Simulation summary

Within transition-state theory on optB88-vdW//r²SCAN+rVV10, the reaction [C6H5FN]* + HfCl4 → Cl* + [C6H5FN]HfCl3 at a full inhibitor layer of FC6H4NH2 (bound by FC6H4NH2 + OH* → C6H5NF* + H2O; 3.3 per nm²), less one molecule per cell, on OH-terminated amorphous HfO$_{2}$ (6.7 OH nm⁻²) (1.19 nm² cell, gas at 10 Pa) (remark: not checked against measurements; from a constrained structure, not a true saddle; in the adsorbed product the ligand only bridges to the surface; one patch of a glass that a learned potential made; with estimated vibrations) is found to have a lg(r$_{net}$ / s⁻¹) per site, competing pathways excluded, T = 150 °C of -11.0, a lg(r$_{net}$ / s⁻¹) per site, competing pathways excluded, T = 250 °C of -5.2 and a lg(r$_{net}$ / s⁻¹) per site, competing pathways excluded, T = 350 °C of -1.2.

TiI4 adsorbed on a full inhibitor layer of (dimethylamino)trimethylsilane (bound by SiMe3(NMe2) + H* → SiC3H9* + C2H7N; 0.7 per nm²) on methylated amorphous SiO2 (a model of SiOCH), with 2.8 Si-CH3 and 1.4 OH per nm² (1.45 nm² cell) was studied in transition-state theory on ωB97M-V//r²SCAN+rVV10 (remark: not checked against measurements; one patch of a glass that a learned potential made; the slab may have a lower form; with estimated vibrations), where its decadic logarithm of the molecular desorption rate constant in s⁻¹ at 250 °C equals 11.8 and its decadic logarithm of the molecular desorption rate constant in s⁻¹ at 400 °C equals 13.1.

Within optB88-vdW//r²SCAN+rVV10, the reaction HfI4 → HfI3* + I* at a full inhibitor layer of aniline (bound by aniline → C6H6N* + ½ H2; 2.7 per nm²) on bare W(110) surface (1.48 nm² cell) (remark: not checked against measurements) is found to have a reaction energy from the separated reactants to the adsorbed products of -1.36 eV.

HfCl4 adsorbed on a full inhibitor layer of (dimethylamino)dimethyl(3,3,3-trifluoropropyl)silane (bound by SiMe2(C2H4CF3)(NMe2) → SiC7H15NF3* + ½ H2; 1.9 per nm²), less one molecule per cell, on bare Ru(0001) surface (1.57 nm² cell) was studied in optB88-vdW//r²SCAN+rVV10 (remark: not checked against measurements), where its molecular ΔE$_{ads}$ (negative for binding) equals -2.74 eV.

The reaction NH2* + APTES → C9H22NO3Si* + NH3 (APTES = (3-aminopropyl)triethoxysilane) on a-Si$_{3}$N$_{4}$ with an areal density of 4.3 per nm² for NH$_{2}$ and 4.3 per nm² for NH (1.16 nm² cell, gas at 10 Pa) was studied in transition-state theory on ωB97M-V//r²SCAN+rVV10 (remark: r2SCAN+rVV10 missed its lab check on sticking probabilities; a higher saddle may lie on the way; crowded by its periodic images; its edge-sharing tetrahedra may be unusually reactive; one patch of a glass that a learned potential made; the slab has a lower form), where its lg(r$_{net}$ / s⁻¹) per site, competing pathways excluded, T = 150 °C equals -9.4, its lg(r$_{net}$ / s⁻¹) per site, competing pathways excluded, T = 250 °C equals -8.4, its lg(r$_{net}$ / s⁻¹) per site, competing pathways excluded, T = 350 °C equals -7.7 and its lg(r$_{net}$ / s⁻¹) per site, competing pathways excluded, T = 450 °C equals -7.2.

Within transition-state theory on rev-vdW-DF2//r²SCAN+rVV10, the reaction GeCl4 → GeCl3* + Cl* (opening one of the surface's Si-Si bonds) on H-passivated Si(110) with a single H bonded to every outermost Si atom (1.25 nm² cell, gas at 10 Pa) (remark: this method missed its lab check on sticking probabilities; a lower path may exist; a structure isn't fully relaxed; with estimated vibrations) is found to have a lg(r$_{net}$ / s⁻¹) per site, competing pathways excluded, T = 150 °C of -28.9, a lg(r$_{net}$ / s⁻¹) per site, competing pathways excluded, T = 250 °C of -23.3, a lg(r$_{net}$ / s⁻¹) per site, competing pathways excluded, T = 350 °C of -19.5 and a lg(r$_{net}$ / s⁻¹) per site, competing pathways excluded, T = 450 °C of -17.1.

Within transition-state theory on rev-vdW-DF2//r²SCAN+rVV10, MoCl5 adsorbed on a full inhibitor layer of phenylphosphonic acid (bound by PhPO3H2 + OH* → PC6H6O3* + H2O; 3.6 per nm²) on OH-terminated amorphous Al$_{2}$O$_{3}$ (7.2 OH nm⁻²) (1.11 nm² cell, gas at 10 Pa) (remark: not checked against measurements; one patch of a glass that a learned potential made; the slab has a lower form; with estimated vibrations) is found to have a log10(equilibrium coverage) of the molecularly adsorbed species at 400 °C, as a fraction of sites and with reactions neglected of -7.3.

Within transition-state theory on r²SCAN+rVV10, the reaction Cu(dmap)2 → C10H23CuN2O2* + H* (by C-H scission, with the H going to the surface's N; Cu(dmap)2 = bis(1-dimethylamino-2-propoxo)copper) on bare TiN(100) (1.78 nm² cell, gas at 10 Pa) (remark: this method missed its lab check on sticking probabilities; the adsorbed molecule has a nearly broken bond; the product can fall back, so it assumes a further step that takes 1 s; with estimated vibrations) is found to have a lg(r$_{net}$ / s⁻¹) per site, competing pathways excluded, T = 150 °C of -15.0, a lg(r$_{net}$ / s⁻¹) per site, competing pathways excluded, T = 250 °C of -12.1, a lg(r$_{net}$ / s⁻¹) per site, competing pathways excluded, T = 350 °C of -10.1 and a lg(r$_{net}$ / s⁻¹) per site, competing pathways excluded, T = 450 °C of -8.7.

MoCl5 adsorbed on a full inhibitor layer of aniline (bound by aniline → C6H6N* + ½ H2; 3.9 per nm²) on bare Cu(100) surface (1.01 nm² cell, gas at 10 Pa) was studied in transition-state theory on r²SCAN+rVV10 (remark: not checked against measurements; it binds more strongly between the inhibitors; rates may be too high at low temperature; the adsorbed precursor is ionized, so this holds only at about one per cell; with estimated vibrations), where its log10(equilibrium coverage) of the molecularly adsorbed species at 400 °C, as a fraction of sites and with reactions neglected equals -4.3.

Diethylzinc adsorbed on a full inhibitor layer of butanethiol (bound by BuSH → C4H9S* + ½ H2; 5.9 per nm²) on bare Mo(110) surface (1.54 nm² cell, gas at 10 Pa) was studied in transition-state theory on r²SCAN+rVV10 (remark: not checked against measurements; with estimated vibrations), where its log10(equilibrium coverage) of the molecularly adsorbed species at 250 °C, as a fraction of sites and with reactions neglected equals -9.5.

Within r²SCAN+rVV10, the reaction O-H* + Ru(chd)(CO)3 → O-Ru(CO)3(chd·H)* (Ru(chd)(CO)3 = tricarbonyl(1,3-cyclohexadiene)ruthenium) on amorphous WO$_{3}$ with 4.1 × 10¹⁴ OH/cm² (model of W native oxide) (1.46 nm² cell) (remark: one patch of a glass that a learned potential made) is found to have a H-C distance of the bond formed in the reaction, in the product geometry of 1.09 angstrom and a Ru-O distance of the bond formed in the reaction, in the product geometry of 2.10 angstrom.

The reaction Ru(chd)(CO)3 → Ru(chd)(CO)2* + CO* (Ru(chd)(CO)3 = tricarbonyl(1,3-cyclohexadiene)ruthenium) on bare Pt(111) surface (1.07 nm² cell) was studied in optB88-vdW//r²SCAN+rVV10 (remark: r2SCAN+rVV10 missed its lab check on barriers; a higher saddle may lie on the way; an unconfirmed saddle; its electronic state is in doubt; the adsorbed molecule has a nearly broken bond), where its activation energy E$_{a}$ referenced to the adsorbed state equals 0.12 eV.

Within transition-state theory on rev-vdW-DF2//r²SCAN+rVV10, the reaction Ru(EtCp)2 → C14H17Ru* + H* (by C-H scission, and then H2O leaves to the gas; Ru(EtCp)2 = bis(ethylcyclopentadienyl)ruthenium) at a full inhibitor layer of (dimethylamino)trimethylsilane (bound by SiMe3(NMe2) + H* → SiC3H9* + C2H7N; 2.8 per nm²), less one molecule per cell, on wurtzite CoO(0001) with 5.7 bridging OH per nm² (a model of cobalt's native oxide) (1.40 nm² cell, gas at 10 Pa) (remark: not checked against measurements; this method nearly closes the oxide's gap; with estimated vibrations) is found to have an Arrhenius parameter E$_{a}$ for the rate constant from the adsorbed state at 250 °C of 0.76 eV, a log10(k/s⁻¹) from the adsorbed state at 250 °C of 5.3, a log10 of the reverse rate constant in s⁻¹ at 250 °C of 11.7 and a log10 of the reaction probability at 250 °C of -6.0.

Within transition-state theory on rev-vdW-DF2//r²SCAN+rVV10, the reaction [C4H9S]* + Ru(EtCp)2 → EtCp* + [C4H9S]Ru(EtCp) (Ru(EtCp)2 = bis(ethylcyclopentadienyl)ruthenium) at a full inhibitor layer of butanethiol (bound by BuSH → C4H9S* + ½ H2; 6.5 per nm²), less one molecule per cell, on clean NiAl(110) surface (0.92 nm² cell, gas at 10 Pa) (remark: not checked against measurements; a lower path may exist; an inhibitor lifts off the surface, over an unknown barrier; from a constrained structure, not a true saddle; the reference layer relaxed to a lower form; with estimated vibrations) is found to have a log10(k/s⁻¹) from the adsorbed state at 250 °C of -46.6.

Within transition-state theory on optB88-vdW//r²SCAN+rVV10, tetrakis(dimethylamido)hafnium adsorbed on a full inhibitor layer of butylphosphonic acid (bound by BuPO3H2 + OH* → PC4H10O3* + H2O; 3.4 per nm²), less one molecule per cell, on OH-terminated a-MoO$_{3}$ (4.1 OH/nm²) as a model for molybdenum native oxide (1.46 nm² cell) (remark: not checked against measurements; its electronic state is in doubt; may be too low, as electrons probably enter the slab's coarsely sampled conduction band; one patch of a glass that a learned potential made; the reference layer relaxed to a lower form; with estimated vibrations) is found to have an activation energy for molecular desorption from the Arrhenius equation at 250 °C of 1.96 eV, a decadic logarithm of the molecular desorption rate constant in s⁻¹ at 150 °C of -2.9, a decadic logarithm of the molecular desorption rate constant in s⁻¹ at 250 °C of 1.6 and a decadic logarithm of the molecular desorption rate constant in s⁻¹ at 350 °C of 4.6.

HfCl4 adsorbed on a full inhibitor layer of aniline (bound by aniline → C6H6N* + H*; 1.7 per nm²), less one molecule per cell, on clean RuO$_{2}$(110) surface (1.18 nm² cell) was studied in r²SCAN+rVV10 (remark: r2SCAN+rVV10's magnetism here may be an artefact), where its closest approach of the molecule's Cl to any surface Ru atom equals 2.37 angstrom, its closest approach of the molecule's Hf to any surface O atom equals 2.06 angstrom, its z(Hf, precursor) − z(top heavy atom, undisturbed layer) equals -1.5 angstrom and its Bader charge of the adsorbate equals 0.09 e.

Within transition-state theory on ωB97M-V//r²SCAN+rVV10, the reaction O-H* + Ru(tmm)(CO)3 → O-Ru(CO)3(tmm·H)* (Ru(tmm)(CO)3 = tricarbonyl(trimethylenemethane)ruthenium) on rutile SnO$_{2}$(110) with 4.7 nm⁻² terminal OH and 4.7 nm⁻² bridging OH (1.29 nm² cell, gas at 10 Pa) (remark: r2SCAN+rVV10 missed its lab check on sticking probabilities; a lower path may exist; other bonds change too; sensitive to the slab's thickness; the product can fall back, so it assumes a further step that takes 1 s) is found to have a lg(r$_{net}$ / s⁻¹) per site, competing pathways excluded, T = 150 °C of -9.6, a lg(r$_{net}$ / s⁻¹) per site, competing pathways excluded, T = 250 °C of -10.4, a lg(r$_{net}$ / s⁻¹) per site, competing pathways excluded, T = 350 °C of -11.0 and a lg(r$_{net}$ / s⁻¹) per site, competing pathways excluded, T = 450 °C of -11.3.

The reaction HfCl4 → HfCl3* + Cl* (opening one of the surface's Si-Si bonds) on Si$_{0.5}$Ge$_{0.5}$(100) with Si-OH and Ge-H on every dimer, zigzagging between the two sides of the row (1.22 nm² cell, gas at 10 Pa) was studied in transition-state theory on HSE06-D3(BJ)//r²SCAN+rVV10 (remark: r2SCAN+rVV10 missed its lab check on sticking probabilities; a lower path may exist; one random arrangement of the alloy; with estimated vibrations), where its log10(k/s⁻¹) from the adsorbed state at 250 °C equals -13.4.